{"compound": "cadmium zinc sulfide CdZn2S3", "space_group": "I-4m2", "system": "(001)-plane biaxial strain: +3%", "method": "vdW-DF-cx", "computed minimum direct energy gap [eV]": 1.630}
{"compound": "palladium platinum germanide PdPtGe", "space_group": "P4/nmm", "system": "at the lattice parameters of PdNiGe", "method": "HSE12s+SOC", "computed VBM–CBM gap [eV]": 0.00}